DFT results

magnesium fluoride in #60, C(i) center by the study of a defect (r²SCAN, against HSE06's band edges) → defect formation energy for a midgap Fermi level, minimized over the allowed atomic chemical potentials 8.48 eV, interstitial formation energy at mid-gap (elemental reference) 8.48 eV